Calculated properties

1. SrIrSn (P-62m): the learned potential PET-MAD, at its own relaxed structure and not DFT's volume V after geometry optimisation with a machine-learned force field 23.21 Å³ per atom, MLIP formation energy (MLIP-relaxed structures) -0.503 eV per atom, machine-learned force field energy above the hull of competing phases at MLFF-optimised geometries 100 meV per atom
2. orthorhombic Li4BiSb (Cmcm, orthorhombic): the learned potential PET-MAD, at its own relaxed structure and not DFT's volume V after geometry optimisation with a machine-learned force field 20.77 Å³ per atom, MLIP formation energy (MLIP-relaxed structures) -0.586 eV per atom, machine-learned force field energy above the hull of competing phases at MLFF-optimised geometries 52 meV per atom
3. orthorhombic PtTeS (Pca2_1, orthorhombic): the learned potential PET-MAD, at its own relaxed structure and not DFT's volume V after geometry optimisation with a machine-learned force field 25.44 Å³ per atom, MLIP formation energy (MLIP-relaxed structures) -0.308 eV per atom, machine-learned force field energy above the hull of competing phases at MLFF-optimised geometries 148 meV per atom
4. HfTc6Ga (I4/mmm): the learned potential PET-MAD, at its own relaxed structure and not DFT's volume V after geometry optimisation with a machine-learned force field 14.96 Å³ per atom, MLIP formation energy (MLIP-relaxed structures) -0.245 eV per atom, machine-learned force field energy above the hull of competing phases at MLFF-optimised geometries 36 meV per atom